Simulation summary

crystal & space group & theory & result \\
\hline
Ti3Mn2 & P4/mmm & r2SCAN meta-GGA & electrons per atom (filled shells, Ti 3d) 3.0; band centre from the Fermi level (filled shells, Ti 3d) -1.54 eV; electrons per atom (filled shells, Mn 3d) 5.9; band centre from the Fermi level (filled shells, Mn 3d) -1.84 eV \\
V(PO4)F & P-1 & r2SCAN+U & electrons per atom (filled shells, F 2p) 5.4; band centre from the valence band top (filled shells, F 2p) -3.97 eV \\